First-principles data

r2SCAN run on InAuZr [F-43m], elements: metals finished: energy of the cheapest swap of two unlike atoms = 2.38 eV